First-principles data

| Formula | Space group | System | Method | Electron work function [eV] |
|---|---|---|---|---|
| hexagonal Y3Ni2RuAl3 | P-62m | (10-10)-oriented surface, no spin | r²SCAN | 2.97 |
| Pd4P | Cmmm | (100) surface | r²SCAN | 4.72 |